First-principles data

- Cu2MgGeO4 (P2/m): DFT-PBEsol bulk modulus K 149 GPa
- L12 TiPd3: DFT-r2SCAN bulk modulus K 199 GPa
- Pd5CuZn3 (P-31m, #162): DFT-r2SCAN bulk modulus K 165 GPa
- Tm15H4O15F11 (P3m1, #156): DFT-r2SCAN bulk modulus K 151 GPa